We ran optB86b-vdW on a PtSSe (Se-Pt-S from the bottom) on GaS bilayer in AbbA CaB stacking (sites labeled bottom to top, uppercase for anions and lowercase for cations, strained to the same lattice parameter) (remark: not checked against measurements) and found that its change in electrostatic potential from the bottom vacuum to the top vacuum is -774.6 mV, its ω_shear (rigid layers) is 16.4 cm⁻¹ and its interlayer breathing mode frequency in the rigid-layer approximation is 27.9 cm⁻¹.